Cs3SO4F (space group I4/mcm) / HSE12s / theoretical band gap 7.33 eV
ScAuAg (space group P4/mmm, No. 123) / WC / density of states N(E) averaged over approximately E$_F$ ± 0.2 eV 0.405 states/eV per atom